Q: What does r2SCAN give for a silicon monovacancy near the interface of Si<sub>4</sub>O<sub>5</sub>N<sub>2</sub> with the (001) face of silicon (1.0 Å deep in Si, measured from interface 1) (remark: one site in one model; the same calculation in HSE06 missed its lab check)?
A: The transition level above valence band of Si (+1/0) is 0.17 eV.

Task: estimate the HSE06 result for an O vacancy near the interface of HfO<sub>2</sub>/SiO<sub>2</sub> on the Si(110) substrate (within the amorphous SiO<sub>2</sub> layer adjoining the upper (110) silicon surface, at a distance of 1.9 Å from interface 1, 2 Si in the site's first shell) (remark: one site in one model; a metastable level; a nearby site is lower; a lower state of another sort isn't counted; the defect moves or rebonds away from this site; not converged with the cell's size; this method missed its lab check).
Answer: transition level above valence band of Si (+2/+1) 0.48 eV, transition level below conduction band of Si (+2/+1) 0.64 eV, transition level above valence band of amorphous SiO2 (+2/+1) 4.09 eV, transition level below conduction band of amorphous SiO2 (+2/+1) 3.39 eV, transition level above valence band of amorphous HfO2 (+2/+1) 3.34 eV and transition level below conduction band of amorphous HfO2 (+2/+1) 2.22 eV

Task: estimate the HSE06 result for N on O's site near the interface of SiO2 on Si(001) (0.5 Å into the amorphous SiO2 from interface 2, at a site bonded to 2 Si) (remark: one site in one model; one charge is only metastable; includes a wider rearrangement of the stack; this method missed its lab check).
Answer: transition level above valence band of Si (+1/0) -0.83 eV, transition level below conduction band of Si (+1/0) 1.95 eV, transition level above valence band of amorphous SiO2 (+1/0) 3.03 eV and transition level below conduction band of amorphous SiO2 (+1/0) 4.44 eV

Q: What does HSE06 give for N-vacancy defect near the interface between Si<sub>2</sub>N<sub>2</sub>O and Si(001) (at a depth of 4.3 Å in amorphous Si<sub>2</sub>N<sub>2</sub>O from interface 1, 3-fold coordinated by Si) (remark: one site in one model; this method missed its lab check)?
A: The transition level above valence band of Si (+1/0) is 0.30 eV, the transition level below conduction band of Si (+1/0) is 0.82 eV, the transition level above valence band of amorphous Si2N2O (+1/0) is 1.96 eV, the transition level below conduction band of amorphous Si2N2O (+1/0) is 3.05 eV, the transition level above valence band of Si (0/-1) is 1.05 eV and the transition level below conduction band of Si (0/-1) is 0.08 eV.

Task: estimate the HSE06 result for an O vacancy near the interface of HfO2 on Si(001) (6.5 Å into the amorphous HfO2 from interface 1, the upper (001) face of Si against HfO2) (remark: one site in one model; a lower structure may be missing; this method missed its lab check).
Answer: transition level above valence band of Si (+2/+1) 0.87 eV

Q: What does HISS give for V_N + O near the Si<sub>3</sub>N<sub>4</sub>/Si(001) interface (0.3 Å into the a-Si<sub>3</sub>N<sub>4</sub> from interface 1) (remark: one site in one model; one charge is only metastable; the defect moves or rebonds away from this site; includes a wider rearrangement of the stack; its depth differs with its charge; the same calculation in HSE06 missed its lab check)?
A: The transition level above valence band of Si (+1/0) is 2.04 eV.